Calculated properties

* ScRhB (space group P2/m): r2SCAN meta-GGA formation energy -0.82 eV/atom
* Cu4Si3 (space group R-3m, #166): r2SCAN meta-GGA formation energy 0.01 eV/atom
* Mo5P3 (space group Pnma, #62): r2SCAN+rVV10 formation energy -0.42 eV/atom
* CoNb8Si2Te8 (space group C2, #5): r2SCAN+rVV10 formation energy -0.63 eV/atom